Task: estimate the r2SCAN result for the (Cᵢ + Sc_Si) complex in 4H-SiC (on the quasi-cubic site of Si, net spin 1 μB at charge 0 and 0 μB at charge -1, in a metastable form at charge -1) (remark: this method missed its lab check).
Answer: E(0/-1) - E_VBM 1.70 eV and E_CBM - E(0/-1) 0.91 eV

Task: estimate the HISS result for the (Vac_O + C_O) complex in alpha-Al₂O₃ (R-3c) (net spin 1 μB at charge -1 and 0 μB at charge -2, in a metastable form at charge -2) (remark: this method missed its lab check).
Answer: E(-1/-2) - E_VBM 6.17 eV and E_CBM - E(-1/-2) 3.28 eV